DFT results

crystal; case; functional; remark; result
vacant O site with 2 neighboring Hf exchanged for 2 La near the boundary between an amorphous HfO2 film and the underlying amorphous SiO2; 2.7 Å into the a-HfO2 from interface 1; DFT-r2SCAN; "one site in one model; a metastable level in HSE06; the glass itself may hold the carrier; includes a wider rearrangement of the stack; the same calculation in HSE06 missed its lab check"; transition level above valence band of amorphous HfO2 (+1/0) 0.31 eV
hydrogen interstitial near the heterointerface of an amorphous HfO2 film on amorphous Al2O3; z = 1.9 Å into a-Al2O3 (z = 0 at interface 1), nearest bonded atoms 1 O at q = +1 and 2 Al at q = -1; DFT-r2SCAN; "one site in one model; not converged with the cell's size; the same calculation in HSE06 missed its lab check"; transition level above valence band of amorphous HfO2 (+1/-1) 3.20 eV